At the HSE06 on r2SCAN geometries level, an O atom (bonded to 2 In and 2 Zn; 2.64 Å from the defect) at interstitial H (charge -1; as H on metal; nearest metals In at 2.0 Å, In at 2.1 Å, Zn at 2.4 Å, Zn at 2.6 Å and Zn at 2.7 Å) in amorphous In-Zn-O with In:Zn = 1:3 (remark: such values missed their lab check; a learned potential made the glass; usually not the lowest form at this charge; the sign means little, as η is near 1) shows a quadrupole coupling C_Q of ¹⁷O of -2.21 MHz.
At the RPBE//rev-vdW-DF2 level, the decomposition of chemisorbed or physisorbed CH₃NH to surface-bound CH₂NH and H on Hf/N-terminated HfN(100) (remark: the program warned about an electronic state) shows an activation barrier from the adsorbed reactant of 0.83 eV.